DFT results

Q: What does r2SCAN + defect scattering theory give for N at a vacancy of Pt near Pt on Si's site in PtSi in Pnma, orthorhombic (remark: not checked against measurements; the crystal distorts easily, so it may depend on the cell; may depend on the cell's size)?
A: The direction-averaged residual resistivity per atomic percent in the dilute limit is 59.2 μΩ cm per at.%.

Q: What does RPBE + defect scattering theory give for interstitial C next to a vacancy of Al in Al8Mo3 in C2/m (vacancy on the 4i Al site whose nearest neighbor is Al at 2.65 Å, cell with β = 101°) (remark: not checked against measurements; only the initial slope, as a whole at.% may add far less; may not be converged with the cell's size)?
A: The direction-averaged residual resistivity per atomic percent in the dilute limit is 1870 μΩ cm per at.%.